Calculated properties

ordered Hf₀.₅Zr₀.₅O₂ in Pc, No. 7, substitutional S on the O site, O position, neighbour shell 2 Hf + 2 Zr averaging 2.19 Å, spin moment 0 μB at q = +4, 1 μB at q = +3, metastable at q = +3 by HISS (remark: it has rearranged away from the named sites; one charge is never the lowest (negative U); the carrier changes its orbital on the way; one vibration describes it poorly; an unsure charge correction; other motions may carry the capture; such barriers missed their lab check, and real ones can be far lower) → Marcus-theory energy barrier to electron capture, initial charge +4 0.00 eV
β-Si3N4(10-10) with 4.5 NH2 and 4.5 NH per nm², etch step (*N)3Si(NH2) + HCl(g) → (*N)2SiCl(NH2) + *NH (HCl breaking the Si-N back bond), 1.32 nm² cell by HSE06-D3(BJ)//r2SCAN+rVV10 with a CCSD(T) cluster correction (remark: r2SCAN+rVV10 missed its lab check on barriers; a higher saddle may lie on the way; the saddle covers only a later part of the step; the saddle covers only part of the step) → Ea (reverse) 0.36 eV
TaN in P6̄m2, No. 187, decohesion at a (101̄0) layer of boron atoms substituting for nitrogen, WC prototype, B coverage 2.95 nm⁻², i.e. 1 B per 4 primitive in-plane cells, charge-neutral supercell, cut through an interplanar gap of 1.70 Å, one face N-terminated and the other Ta-terminated by r2SCAN+rVV10 on r2SCAN geometries (remark: not checked against measurements; r2SCAN probably overstates the clean faces' magnetism; the guest affects this cut only indirectly) → change in unrelaxed cleavage energy per B atom with respect to the pristine crystal -1.66 eV, critical stress σc for rigid cleavage, estimated at the r²SCAN peak-stress opening 54.1 GPa, estimated change in peak cohesive stress (σ_max − σ_max,pure)/σ_max,pure at the r2SCAN peak-traction opening -16.8 %
breaking of the Y-O bond in a cluster model of Y₂O₃, Y(OH)F(H₂O)-OY(OH)₂(H₂O), on reaction with OH⁻ in the aqueous phase, hydrolysis reaction, 3 additional explicit waters, etchant concentration 1 mol/L by LC-ωPBE-D3(BJ)/SMD//B3LYP-D4 (remark: this method missed its lab check; the metal has fewer neighbors than in many solids, so may react far more easily than its film; the metal may hold too few waters; ωB97M-V's barriers on metals are below measured ones; forms with a further bridge, which can be much lower, were left out) → Gibbs free energy barrier at 25 °C (largest rise from the reactants or any preceding minimum) 33.4 kJ mol⁻¹, common logarithm of the transition-state theory (TST) rate per bond per second in 1 molar etchant at 25 °C 6.9
GeO₂ in the amorphous state, reaction Ge-O + HCl → Ge-Cl + H-O of one molecule with one Ge-O bond, prior to gas exposure, at one typical 1.74 Å bond between the Ge to be attacked (bound to 4 O) and the leaving O (bound to 2 Ge, bond angle 126°) by r2SCAN+rVV10 (remark: a learned potential made the glass) → net atomic charge on the attacked Ge (Bader) 2.50 e, Bader effective charge of the departing O atom -1.25 e
thermal ALD of Co on Co(0001) from Co(acac)2, then Al(CH3)3, doses: 10 Pa for 2 s then 100 Pa for 10 s, with 5 s purges, acac: acetylacetonate by a mean-field microkinetic model on RPBE//rev-vdW-DF2 (worse than guessing on published processes) (remark: this model missed its lab check; the model has no sink for the precursor's carbon, so any that stays limits growth; saturation is unsure, as dense layers rebuild the surface; the cycles deposit an excess of the co-reactant's metal, with solid C favoured; the co-reactant alone keeps depositing its own metal) → net Co deposition per ALD cycle at 400 °C 0.00 atoms/nm²
interstitial hydrogen in amorphous indium magnesium zinc oxide (In:Mg:Zn = 3:1:2), EF at the CBM, referenced to ½H₂ by HSE06 (remark: a learned potential made the glass; not checked against measurements) → formation energy spread (1σ) over sites at charge +1 0.25 eV, std. dev. of ΔEf among defect sites (charge state -1, only hydride sites kept at -1) 0.32 eV
wurtzite Zn₀.₆₇Mg₀.₃₃O with cerium substituted on 4.17% of cation sites and a compensating cation-vacancy concentration of 4.17% of cation sites, cell relaxed to zero stress, single Zn₂₈Mg₁₆Ce₂O₄₈ SQS, lowest-energy polarization inversion path found with no imposed uniformity, 48 f.u. by r2SCAN+rVV10 (remark: not checked against measurements) → energy barrier to polarisation reversal, ΔEb 24.9 meV per formula unit